At the ωB97M-V/C-PCM//B3LYP-D4 level, the formation of AlCl2(OOH)(H2O) and Al(OH)2(NH2)(H2O) from H2O2 and Al(OH)2(NHAlCl2(H2O))(H2O) in aqueous solution (undissociated species, c = 1 mol/L, pure H2O as implicit solvent only) (remark: checked against only a few measurements) shows a free-energy change ΔG from reactants to products at 25 °C of -0.7 kJ/mol. At the LC-ωPBE-D3(BJ)/SMD//B3LYP-D4 level, the aqueous reaction SiH3(NH2) + H2O2 → SiH2(OH)(NH2) + H2O (undissociated molecules at 1 mol/L in pure water, no explicit solvent) (remark: checked against only a few measurements) shows a free-energy change ΔG from reactants to products at 25 °C of -439.6 kJ/mol. According to ωB97M-V/C-PCM//B3LYP-D4, the formation of Sc(OH)2(NH2)(H2O) and ScF2(OH)(H2O) from H2O and Sc(OH)2(NHScF2(H2O))(H2O) in aqueous solution (undissociated species, c = 1 mol/L, pure H2O as implicit solvent only) (remark: checked against only a few measurements) has a free-energy change ΔG from reactants to products at 25 °C of -48.9 kJ/mol. According to ωB97M-V/C-PCM//B3LYP-D4, H3PO4(aq) + Si(SiH3)(OSiH3)3(aq) → Si(SiH3)(OSiH3)2(OP(O)(OH)2)(aq) + SiH3(OH)(aq) (undissociated species, c = 1 mol/L, pure H2O as implicit solvent only) (remark: checked against only a few measurements) has a free-energy change ΔG from reactants to products at 25 °C of 17.2 kJ/mol. At the ωB97M-V/C-PCM//B3LYP-D4 level, the conversion of HBr and Cd(OH)(SH)(H2O)2 to H2S and CdBr(OH)(H2O)2 in an aqueous medium (undissociated species, c = 1 mol/L, pure H2O as implicit solvent only) (remark: checked against only a few measurements) shows a free-energy change ΔG from reactants to products at 25 °C of -63.9 kJ/mol. According to ωB97M-V/SMD//B3LYP-D4, the conversion of H2O2 and Al(OH)2(PH2)(H2O) to H2O and Al(OH)2(OPH2)(H2O) in an aqueous medium (undissociated species, c = 1 mol/L, pure H2O as implicit solvent only) (remark: checked against only a few measurements) has a free-energy change ΔG from reactants to products at 25 °C of -412.3 kJ/mol and an electronic reaction energy of -426.3 kJ/mol. At the ωB97M-V/SMD//B3LYP-D4 level, the reaction of Si(OH)3(OGe(OH)3) with H2O2 in water to yield Si(OH)3(OOH) and Ge(OH)4 (undissociated species, c = 1 mol/L, pure H2O as implicit solvent only) (remark: checked against only a few measurements) shows a free-energy change ΔG from reactants to products at 25 °C of 19.2 kJ/mol and an electronic reaction energy of 30.0 kJ/mol. According to ωB97M-V/SMD//B3LYP-D4, the conversion of S(O)2(OH)(OOH) and SiH3(GeH3) to H2SO4 and GeH2(OH)(SiH3) in an aqueous medium (undissociated species, c = 1 mol/L, pure H2O as implicit solvent only) (remark: checked against only a few measurements) has a free-energy change ΔG from reactants to products at 25 °C of -373.6 kJ/mol and an electronic reaction energy of -379.2 kJ/mol. According to DLPNO-CCSD(T)/CBS//B3LYP-D4 plus ωB97M-V/SMD solvation, the conversion of S(O)2(OH)(OOH) and SiH2(GeH3)2 to H2SO4 and SiH(OH)(GeH3)2 in an aqueous medium (undissociated species, c = 1 mol/L, pure H2O as implicit solvent only) (remark: checked against only a few measurements) has a free-energy change ΔG from reactants to products at 25 °C of -432.8 kJ/mol. According to ωB97M-V/C-PCM//B3LYP-D4, the aqueous reaction HOCl + Ge(OH)3(GeH3) → HCl + Ge(OH)3(OGeH3) (undissociated molecules at 1 mol/L in pure water, no explicit solvent) (remark: checked against only a few measurements) has a free-energy change ΔG from reactants to products at 25 °C of -285.6 kJ/mol. According to PBE0-D3(BJ)/SMD//B3LYP-D4, the aqueous reaction NH2OH + H16OSi10 (SMILES O[SiH]1[SiH]2[SiH2][SiH]3[SiH2][SiH]([SiH2]2)[SiH2][SiH]1[SiH2]3) → H19NO2Si10 (SMILES NO[SiH](O)[SiH]1[SiH2][SiH]2[SiH2][SiH2][SiH2][SiH]([SiH2]2)[SiH2]1) (undissociated species, c = 1 mol/L, pure H2O as implicit solvent only) (remark: checked against only a few measurements) has a free-energy change ΔG from reactants to products at 25 °C of -30.7 kJ/mol. At the PBE0-D3(BJ)/SMD//B3LYP-D4 level, the aqueous reaction H3PO4 + Si(OH)2(CH2OH)(OSiH3) → Si(OH)2(CH2OH)(OP(O)(OH)2) + SiH3(OH) (undissociated molecules at 1 mol/L in pure water, no explicit solvent) (remark: checked against only a few measurements) shows a free-energy change ΔG from reactants to products at 25 °C of -3.6 kJ/mol. At the DLPNO-CCSD(T)/CBS//B3LYP-D4 plus ωB97M-V/SMD solvation level, the solution-phase reaction H3PO4 + Ga(OH)2(OGaCl2(H2O))(H2O) → P(O)(OH)2(OGaCl2(H2O)) + Ga(OH)3(H2O) (solvent: water) (undissociated species, c = 1 mol/L, pure H2O as implicit solvent only) (remark: checked against only a few measurements) shows a free-energy change ΔG from reactants to products at 25 °C of 7.8 kJ/mol. At the PBE0-D3(BJ)/SMD//B3LYP-D4 level, the conversion of Si(OH)(NH2)2(OSiH3) and H2O2 to Si(OH)(NH2)2(OOH) and SiH3(OH) in an aqueous medium (undissociated species, c = 1 mol/L, pure H2O as implicit solvent only) (remark: checked against only a few measurements) shows a free-energy change ΔG from reactants to products at 25 °C of 26.3 kJ/mol. According to ωB97M-V/SMD//B3LYP-D4, the aqueous reaction S(O)2(OH)(OOH) + H16Si10 (SMILES [SiH2]1[SiH]2[SiH2][SiH]3[SiH2][SiH]1[SiH2][SiH]([SiH2]2)[SiH2]3) → H2SO4 + H16OSi10 (SMILES O[SiH]1[SiH]2[SiH2][SiH]3[SiH2][SiH]([SiH2]2)[SiH2][SiH]1[SiH2]3) (undissociated molecules at 1 mol/L in pure water, no explicit solvent) (remark: checked against only a few measurements) has a free-energy change ΔG from reactants to products at 25 °C of -423.8 kJ/mol and an electronic reaction energy of -431.1 kJ/mol. At the ωB97M-V/C-PCM//B3LYP-D4 level, the conversion of SiF3(CH2SiH3) and H2O2 to SiF3(OCH2SiH3) and H2O in an aqueous medium (undissociated species, c = 1 mol/L, pure H2O as implicit solvent only) (remark: checked against only a few measurements) shows a free-energy change ΔG from reactants to products at 25 °C of -293.1 kJ/mol. At the LC-ωPBE-D3(BJ)/SMD//B3LYP-D4 level, the aqueous reaction CH3C(O)OOH + Si(OH)3(Si(OH)3) → CH3COOH + Si(OH)3(OSi(OH)3) (undissociated molecules at 1 mol/L in pure water, no explicit solvent) (remark: checked against only a few measurements) shows a free-energy change ΔG from reactants to products at 25 °C of -581.8 kJ/mol. According to ωB97M-V/C-PCM//B3LYP-D4, the conversion of HCl and Zn(OH)(SH)(H2O)2 to H2S and ZnCl(OH)(H2O)2 in an aqueous medium (undissociated species, c = 1 mol/L, pure H2O as implicit solvent only) (remark: checked against only a few measurements) has a free-energy change ΔG from reactants to products at 25 °C of -56.6 kJ/mol. According to ωB97M-V/C-PCM//B3LYP-D4, the aqueous reaction H2O2 + H4O4Si2 (SMILES O[Si]1(O)O[SiH2]O1) → Si(OH)2(OOH)(OSiH2OH) (undissociated species, c = 1 mol/L, pure H2O as implicit solvent only) (remark: checked against only a few measurements) has a free-energy change ΔG from reactants to products at 25 °C of -60.3 kJ/mol. At the ωB97M-V/C-PCM//B3LYP-D4 level, the conversion of S(O)2(OH)(OOH) and SiF2(OH)(CH2SiH3) to H2SO4 and SiF2(OH)(OCH2SiH3) in an aqueous medium (undissociated species, c = 1 mol/L, pure H2O as implicit solvent only) (remark: checked against only a few measurements) shows a free-energy change ΔG from reactants to products at 25 °C of -319.6 kJ/mol. At the r²SCAN-D4/SMD//B3LYP-D4 level, the aqueous reaction H3PO4 + Y(OH)2(OYF2(H2O))(H2O) → YF2(OP(O)(OH)2)(H2O) + Y(OH)3(H2O) (undissociated molecules at 1 mol/L in pure water, no explicit solvent) (remark: checked against only a few measurements) shows a free-energy change ΔG from reactants to products at 25 °C of -20.8 kJ/mol. According to LC-ωPBE-D3(BJ)/SMD//B3LYP-D4, the conversion of HCl and Se(GeH3)(GeH2OH) to SeH(GeH3) and GeH2Cl(OH) in an aqueous medium (undissociated species, c = 1 mol/L, pure H2O as implicit solvent only) (remark: checked against only a few measurements) has a free-energy change ΔG from reactants to products at 25 °C of -20.8 kJ/mol. At the ωB97M-V/SMD//B3LYP-D4 level, the aqueous reaction H2O + SiH2(OH)2 → SiH(OH)3 + H2 (undissociated molecules at 1 mol/L in pure water, no explicit solvent) (remark: checked against only a few measurements) shows a free-energy change ΔG from reactants to products at 25 °C of -91.4 kJ/mol and an electronic reaction energy of -78.9 kJ/mol. At the r²SCAN-D4/SMD//B3LYP-D4 level, the aqueous reaction H2O2 + H6O5Si3 (SMILES O[Si]1(O)O[SiH2]O[SiH2]O1) → Si(OH)2(OOH)(OSiH2OSiH2OH) (undissociated species, c = 1 mol/L, pure H2O as implicit solvent only) (remark: checked against only a few measurements) shows a free-energy change ΔG from reactants to products at 25 °C of 30.3 kJ/mol.